Simulation summary

WC predicts that lead niobate (PbNb₂O₆) (space group #12) (biaxial ε_∥ = +1.5%, (001) plane) has a calculated E_gap of 2.6 eV. PET-OMat-S (machine-learned potential) predicts that cubic barium calcium tungsten oxide has a lowest Γ-point phonon frequency excluding acoustic modes (imaginary reported as negative) of -73.52 1/cm. r2SCAN meta-GGA gives Cd₅SnS₄Se₂ (space group #164) (lattice parameters set to Pb₅SnS₄Se₂ values) a lowest Γ-point phonon frequency excluding acoustic modes (imaginary reported as negative) of -120.7 1/cm. DFT (PBEsol) predicts that Ca₄NBiTe (space group #63) has a directional harmonic mean hole mass ⟨1/m_h*⟩⁻¹ of 0.216 m₀, a Voigt–Reuss–Hill shear modulus of 30.24 GPa, a modulus of elasticity (Hill average) of 74.90 GPa, a Poisson's ratio from the Hill-averaged bulk and shear moduli of 0.238 and a longitudinal wave velocity of the polycrystalline aggregate of 4.326 km s⁻¹. MACE-MPA-0 (machine-learned potential) predicts that MgZnCdSe₃ (space group #1) has a Voigt–Reuss–Hill shear modulus of 17.87 GPa, a modulus of elasticity (Hill average) of 47.49 GPa, a Poisson's ratio from the Hill-averaged bulk and shear moduli of 0.329, a longitudinal wave velocity of the polycrystalline aggregate of 3.936 km s⁻¹, a transverse elastic wave velocity in the polycrystal of 1.988 km s⁻¹ and a Debye characteristic temperature from elastic data of 221.6 K. MS-B86bl gives Pd2AgAl (space group P4/mmm) a DOS near E_F (about ±0.2 eV) of 0.292 states/eV per atom and a ⟨v_F⟩ of 8.959 10⁵ m/s. HSEsol predicts that W₅Ru₃ (space group #6) (lattice parameters set to W₅Mo₃ values) has a calculated E_gap of 0.0 eV. HISS predicts that V₂WSi₂ (space group #127) has a calculated E_gap of 0.0 eV. DFT (PBEsol) gives MgCd₂BeSSe₃ (space group #6) (remark: doubtful) a static dielectric constant κ of 11. r2SCAN meta-GGA predicts that SrPbLaTaO6 (space group Cm) (on the lattice of BaSrLaTaO6) has a lowest Γ-point phonon frequency excluding acoustic modes (imaginary reported as negative) of -30.66 1/cm. r²SCAN-L gives CuAgHgGeS3Te (space group P1) a mixing energy relative to Ag₂HgGeS₃Te and Cu₂HgGeS₃Te in the Cm structure of -1.203 meV/atom. DFT (PBEsol) gives HfTiW₆ (space group #65) a density of 17.21 g/cm3, a mean nearest-neighbour (NN) spacing of 2.737 angstrom, a lattice parameter a of 6.324 angstrom, a b lattice parameter of 9.021 angstrom, a c lattice constant of 4.497 angstrom and a mean distance between the W site and its first-shell neighbors of 2.837 angstrom.